At the LAK level, TaIrCu2Ni2 [Imm2] (remark: doubtful: it includes the strain energy of another functional's geometry) shows a mixing enthalpy with respect to F-43m TaIrCu4 and F-43m TaIrNi4 of 23.11 meV atom⁻¹.